Ge4F4IBr3 (Cm) | r2SCAN+rVV10 | hole eff. mass (directional harmonic avg.) 1.993 m_0 | max. Γ phonon freq. (computed cell) 502.4 cm-1
Na3BiS4 (I-43m) | r2SCAN-L | hole eff. mass (directional harmonic avg.) 1.046 m_0
CdPSeTe$_{2}$ (C2/m) | r2SCAN+D4 | hole eff. mass (directional harmonic avg.) 0.589 m_0
TiSiO$_{4}$ (Cmmm) | LDA | hole eff. mass (directional harmonic avg.) 1.740 m_0